* α-cristobalite SiO2(101) with 4.9 single silanols per nm², band of the bend of OH bonded to Hf and Si (the higher in wavenumber of 2 such; one mode per cell) at the reacting site after the step B-O-H* + Hf(NMe2)4 → B-O-Hf(NMe2)3* + HNMe2 (earlier: BCl3 binds at O-H and loses Cl as HCl, then H2O replaces the grafted group's Cl with OH, releasing HCl (twice)), 1.6 nm² cell: r2SCAN+rVV10 (remark: the product may have lower forms) assigned motion's contribution to the vibrational band 74 %